| formula | space group | case | theory | remark | result | experimental value |
|---|---|---|---|---|---|---|
| LiScNiSi | F-43m | +2.4% biaxial strain in the (001) plane, other dimensions held | HSE06 | - | theoretical energy band gap 0.8 eV | - |
| CrB-type NbB | Cmcm | +4.5% biaxial strain in the (010) plane, other dimensions held | HSE06 | - | minimum optical phonon frequency ω_min at the Γ point (imaginary modes negative) 176.8 cm^-1 | - |
| SrPdAg4 | P-6m2 | - | HSE06 | - | average volume per atom 21 Å³ per atom | - |
| ZrMo3N2 | Amm2 | - | HISS | - | density of states within about 0.2 eV of the Fermi energy 0.266 states/eV per atom | - |
| MgGe2 | R-3m | on the lattice of MgSi2 | MS1 | - | density of states within about 0.2 eV of the Fermi energy 0.285 states/eV per atom; average electron speed at the Fermi level 7.598 10⁵ m/s | - |
| Rb2HfCl6 | P-3m1 | - | LDA | doubtful | electron band mass 1.82 m0 | - |
| MgZn3Te2SSe | Amm2 | - | r2SCAN | - | average volume per atom 26 Å³ per atom | - |
| WMo2O8 | P-3m1 | +1.5% biaxial strain in the (0001) plane | r2SCAN+rVV10 | - | average volume per atom 15 Å³ per atom | - |
| Ba2LaFeO6 | Fm-3m | - | HSE06 | not the ground state | magnetic moment 0.3 Bohr magnetons per atom | - |
| CaPt2B2C | I4/mmm | on the lattice of SrPt2B2C | HSE06 | - | density of states within about 0.2 eV of the Fermi energy 0.113 states/eV per atom | - |
| AgCl3 | R-3m | - | GFN1-xTB (tight binding) | without LO-TO splitting | highest-frequency Γ mode without LO–TO splitting 329 cm^-1 | - |
| TaNbAu | P4/nmm | - | AM05 | - | density of states within about 0.2 eV of the Fermi energy 0.685 states/eV per atom | - |
| AgGaSn2 | P4/mmm | - | LDA | - | formation energy 0.0 eV atom⁻¹ | - |
| half-Heusler ZrCoAs | - | +2.4% biaxial strain in the (001) plane, other dimensions held | PET-OMat-S (machine-learned potential) | - | minimum optical phonon frequency ω_min at the Γ point (imaginary modes negative) 185.1 cm^-1 | - |
| HfZrSnS6 | Cm | - | LDA | - | harmonic mean of the directional hole effective masses 0.600 m0 | - |
| Cu2ZrSeS2 | Cm | - | HSE06 | - | average volume per atom 20 Å³ per atom | - |
| ScZr2ZnCu2Al3 | Amm2 | - | PET-OMAD-S (machine-learned potential) | - | average volume per atom 17 Å³ per atom | - |
| Ni3InSn2 | P6/mmm | - | N12 | - | average volume per atom 17 Å³ per atom | - |
| CdI2-type HfS2 | - | +1.5% uniaxial strain along [11-20] | r2SCAN+rVV10 | - | average volume per atom 22 Å³ per atom | - |
| V2RhC | R3m | - | LDA | - | formation energy -0.5 eV atom⁻¹ | - |
| L10 MnNi | P4/mmm | - | r2SCAN | - | density 7.871 g/cc; average nearest-neighbor distance 2.542 Å; a 2.631 Å; lattice constant c 3.464 Å; mean distance d_avg of the 12 nearest atoms from the Ni site 2.571 Å | a = 2.6, c = 3.55 Å (L1_0, small primitive tetragonal cell) |
| TiSnTe4 | P3m1 | on the lattice of ZrSnTe4 | r2SCAN+D3(BJ) | - | minimum optical phonon frequency ω_min at the Γ point (imaginary modes negative) 13.43 cm^-1 | - |
| SiC | C2/m | -1.2% uniaxial strain along [100] | HSE06 | - | a 9.983 Å; lattice parameter b 3.087 Å; lattice constant c 5.585 Å; density 3.133 g/cc; average nearest-neighbor distance 1.743 Å; shortest Si–X distance (X in the first shell) 1.902 Å | unstrained SiC (4H, P63mc): density 3.21 g/cm³ |
| Y2O2BrI | P4mm | +4.5% shear strain between [110] and [001] | LDA | - | theoretical energy band gap 3.3 eV | - |